Computed values

Compound, Space group, Method, Remark, RPBE energy of CH₄ fragments coadsorbed on neighboring sites [eV]
(02-21)-oriented rhombohedral La₃ThRu₆Os₂ surface, R-3m, RPBE, "on (02−21), C next to La and Ru, H to Ru and Th", -0.58
(10-10)-oriented hexagonal ZnGa₆ON₆ surface, P6₃, RPBE, "on the GaN side of (10−10), C next to Ga, H to N", -0.73
(110)-oriented cubic Y₂RuRh surface, Fm-3m, RPBE, "on (110), next to Ru and Y", -0.72
(110)-oriented cubic Sc₂RuGa surface, Fm-3m, RPBE, "on (110), next to Ru and Sc", -0.64